Calculated properties

Q: What does r2SCAN give for Li2O6TeW (P2_1/c, No. 14) (at 300 K)?
A: The lattice thermal conductivity κL is 2.1 W/mK, the phonon thermal conductivity of the isotopically pure crystal is 2.1 W/mK, the lattice thermal conductivity κL for 100 nm grains is 1.7 W/mK, the lattice heat diffusivity is 0.83 mm²/s, the constant-volume volumetric heat capacity ρc_v is 2.54 MJ/(m³ K) and the heat-capacity-weighted anharmonic phonon linewidth as a percentage of frequency is 4.5.

Task: estimate the HSE06 + spin-orbit coupling result for conduction-band electrons in wurtz-stannite Ag2CdGeS4.
Answer: Seebeck coefficient α for a doping density of 1e+18/cm³ at 900 K -429 μV K⁻¹, Seebeck coefficient α for a doping density of 1e+19/cm³ at 900 K -237 μV K⁻¹ and Seebeck coefficient α for a doping density of 1e+20/cm³ at 900 K -88 μV K⁻¹

Q: What does r2SCAN+rVV10 give for 2H-MoSe2 (P63/mmc) (at 300 K)?
A: The median free path ℓ of the phonons that carry heat is 120 nm, the median velocity of the phonons responsible for heat conduction is 2.9 km/s and the median phonon scattering time for heat-carrying modes is 29 ps.

Q: What does r2SCAN + spin-orbit coupling give for conduction-band electrons in O9ScV3 (C2/c, No. 15)?
A: The peak τ-scaled power factor σS²/τ at 300 K is 4.9 ×10¹⁰ W/(m K² s), the peak τ-scaled power factor σS²/τ at 600 K is 8.5 ×10¹⁰ W/(m K² s) and the peak τ-scaled power factor σS²/τ at 900 K is 10 ×10¹⁰ W/(m K² s).

Q: What does r2SCAN give for AgAlSiO4 (I-4)?
A: The average phonon frequency of the Ag atoms is 79 cm⁻¹, the average phonon frequency of the Al atoms is 480 cm⁻¹, the average phonon frequency of the Si atoms is 587 cm⁻¹ and the average phonon frequency of the O atoms is 506 cm⁻¹.

Task: estimate the r2SCAN result for Y2VO4(PO4) (I-4m2).
Answer: dNN(P–O) 1.55 Å, dNN(V–O) 1.70 Å and dNN(Y–O) 2.26 Å

Q: What does r2SCAN+rVV10 give for CuRb2Se4Ta (Fddd, No. 70)?
A: The high-frequency edge of the phonon DOS is 296 cm⁻¹, the highest Γ-point LO phonon wavenumber is 296 cm⁻¹, the average phonon wavenumber is 123 cm⁻¹, the Debye temperature from the mean phonon frequency is 237 K, the largest gap in the phonon spectrum is 79 cm⁻¹ and the zero-point energy (ZPE) is 22.9 meV per atom.

Task: estimate the r2SCAN result for Al8C3N4 (R-3m, No. 166) (at 300 K) (remark: metallic, and in good metals electrons carry most of the heat; the lattice part leaves out scattering by electrons, so may be too high).
Answer: lattice thermal conductivity κL 53 W/mK, phonon thermal conductivity of the isotopically pure crystal 53 W/mK, lattice thermal conductivity κL for 100 nm grains 28 W/mK, lattice heat diffusivity 22 mm²/s, constant-volume volumetric heat capacity ρc_v 2.42 MJ/(m³ K) and heat-capacity-weighted anharmonic phonon linewidth as a percentage of frequency 0.54